Task: estimate the r²SCAN+rVV10 result for C14H15IO4S (No. 2).
Answer: computed smallest valence-to-conduction band separation at the same k-point 3.68 eV and computed E_gap with SO coupling 3.57 eV

Task: estimate the r²SCAN result for Sr3Mg7Ga4 (C2/m).
Answer: C44 38.8 GPa, C55 14.9 GPa, C66 32.8 GPa, C15 -4.7 GPa, C25 -1.6 GPa and C35 7.4 GPa

Task: estimate the r²SCAN result for MoCrNi2 (No. 139).
Answer: Cr quadrupolar coupling magnitude 0.817 MHz, highest NQR transition frequency for Cr 0.409 MHz and electric field gradient Vzz at Ni 0.03 ×10²¹ V/m²

Q: What does r²SCAN+rVV10 give for TlAgBiBr5 (No. 15)?
A: The dNN(Ag–Br) is 2.67 angstrom, the dNN(Bi–Br) is 2.84 angstrom and the dNN(Tl–Br) is 3.24 angstrom.

Task: estimate the r²SCAN result for NaCrPaS4 (No. 74).
Answer: magnetization M 0.6 Bohr magnetons per atom

Q: What does r²SCAN give for Ca2Ir2ZnGe3 (Cm)?
A: The D(EF) is 0.42 per eV per atom.

Task: estimate the r²SCAN+rVV10 result for C7H8O3 (No. 2).
Answer: formation energy -0.3 eV atom⁻¹

Q: What does r²SCAN+rVV10 give for Er7IrI12 (R-3)?
A: The m*_DOS (electrons) is 4.7 m0, the effective density of states at the conduction band edge at 300 K is 2.5e+20 cm⁻³, the energy of the next conduction band above the lowest one is 0.29 eV, the hole effective mass mh* is 2.2 m0, the m*_DOS,h is 6.5 m0 and the effective DOS Nv (T = 300 K) is 4.2e+20 cm⁻³.

Q: What does r²SCAN give for CuTi2S4 (No. 166)?
A: The dNN(Cu–S) is 2.22 angstrom and the dNN(Ti–S) is 2.43 angstrom.

Q: What does r²SCAN give for LaNiAsO (P4/nmm)?
A: The electric field gradient Vzz at La is 6.43 ×10²¹ V/m², the asymmetry parameter η of the La EFG tensor is 0.00, the La quadrupolar coupling magnitude is 32.0 MHz, the highest NQR transition frequency for La is 6.86 MHz, the electric field gradient Vzz at Ni is 1.18 ×10²¹ V/m² and the asymmetry parameter η of the Ni EFG tensor is 0.00.

Task: estimate the r²SCAN result for Pt5SnP (No. 123) (remark: metallic, and in good metals electrons carry most of the heat).
Answer: Wiedemann-Franz electronic thermal conductivity κel at 300 K in PBEsol with spin-orbit coupling 19 W/(m K), Pugh's ratio B/G 5.31, longitudinal sound velocity vL 4.05 km/s, speed of sound (transverse waves) 1.57 km/s, average sound velocity 1.78 km/s, θ_Debye 211 K and lower limit of lattice thermal conductivity 0.63 W/(m K)

Task: estimate the HSE06 result for K2Cu2PaSe4 (No. 12).
Answer: computed bandgap energy 1.6 eV

Task: estimate the r²SCAN+rVV10 result for LaBiS (No. 139).
Answer: B0 68 GPa

Task: estimate the r²SCAN result for Li2Th(AsO4)2 (No. 14).
Answer: electron effective mass at 7° from the c axis 0.56 m0, electron effective mass at 7° from the normal to the bc plane 0.62 m0 and electron mass parallel to the b-axis 0.64 m0

Task: estimate the r²SCAN shifted to the HSE06 gap result for Y2CSe (R3m).
Answer: long-wavelength index of refraction 3.27, high-frequency dielectric constant ε∞ 10.7, 589 nm refractive index 3.30, birefringence in the long-wavelength limit 0.070, Δn(589 nm) 0.529 and direct-transition absorption onset at α = 1 × 10⁴ cm⁻¹ 1.09 eV

Q: What does r²SCAN+U give for Mg10FeO11 (No. 2)?
A: The effective DOS Nv (T = 300 K) is 7.2e+20 cm⁻³, the energy separation to the next valence band of the same spin is 1.94 eV and the absolute VBM↑–VBM↓ separation is 0.90 eV.